Calculated properties

Task: estimate the r2SCAN+D4 result for HgCuSBr in Pmma, #51.
Answer: density-of-states mass of the electrons 0.32 mₑ, electrons' least distance to the next band, among the states near their edge 0.64 eV, electron mass in the lightest direction 0.25 mₑ, electron mass in the heaviest direction 0.47 mₑ, electrons' distance to the next band at their edge 0.78 eV and density-of-states mass of the holes 3.28 mₑ

Q: What does r2SCAN give for rhombohedral BaBiO3 in R-3?
A: The density-of-states mass of the electrons is 0.58 mₑ, the electron mass in the lightest direction is 0.23 mₑ, the electron mass in the heaviest direction is 0.33 mₑ, the electrons' distance to the next band at their edge is 4.38 eV, the density-of-states mass of the holes is 4.02 mₑ and the hole mass in the lightest direction is 0.66 mₑ.

Q: What does r2SCAN give for BiInO3 (bismuth indate) in R3c, #161?
A: The density-of-states mass of the electrons is 2.49 mₑ, the electron mass in the lightest direction is 0.80 mₑ, the electron mass in the heaviest direction is 1.42 mₑ, the electrons' distance to the next band at their edge is 1.03 eV, the density-of-states mass of the holes is 12.60 mₑ and the hole mass in the lightest direction is 2.79 mₑ.

Task: estimate the r2SCAN+rVV10 result for Bi2Tl3I9 in P-3m1, #164.
Answer: density-of-states mass of the electrons 0.32 mₑ, electron mass in the lightest direction 0.25 mₑ, electron mass in the heaviest direction 0.35 mₑ, electrons' distance to the next band at their edge 0.91 eV, density-of-states mass of the holes 6.35 mₑ and hole mass in the lightest direction 1.62 mₑ